{"formula": "4-formula-unit SrTiO3 perovskite supercell with 1 Y substituted for Ti and 1 F for O", "case": "lowest-energy configuration found, zero stress, space group P1, pseudocubic axes with a ≤ b ≤ c", "xc": "DFT-PBEsol", "remark": "the same calculation in PBEsol on the r2SCAN+rVV10 structure missed its lab check", "optical permittivity along a": 5.15, "optical permittivity along b": 4.68, "optical permittivity along c": 4.88}